Calculations on Ni$_4$CdZnO$_8$ in No. 216 with PBE (remark: doubtful: it includes the strain energy of another functional's geometry) yield a mixing energy relative to ZnNi$_2$O$_4$ and CdNi$_2$O$_4$ in the Fd$\bar{3}$m structure of 12.32 meV per atom.